{"compound": "A-type scandium oxide", "system": "+2.4% uniaxial strain along [11-20]", "method": "DFT (PBEsol)", "unit-cell edge length a [angstrom]": 3.336, "unit cell dimension c [angstrom]": 5.544, "ρ [g/cm³]": 4.201, "mean distance to the closest neighbouring atom [angstrom]": 2.078, "shortest Sc–neighbor distance in the first coordination shell [angstrom]": 2.029, "maximum distance from Sc to its first-shell neighbors [angstrom]": 2.445, "measured": "unstrained Sc2O3 (body-centred cubic, Ia-3): density 3.864 g/cm³"}
{"compound": "Sn2NBr", "system": "sheet, +1.6% uniaxial strain in its plane, at right angles to a shortest lattice vector", "method": "DFT (PBE)", "transverse in-plane strain ε_trans [%]": -0.381}
{"compound": "monoclinic PbGeBr4", "space_group": "C2/m, No. 12", "method": "PET-OMat-S (machine-learned potential)", "E_f [eV atom⁻¹]": -0.8}
{"compound": "monoclinic Cd2ZnS3", "space_group": "C2, No. 5", "system": "+2% biaxial strain in the (001) plane", "method": "PET-OMat-S+D3(BJ) (machine-learned potential)", "volume [Å3/atom]": 23}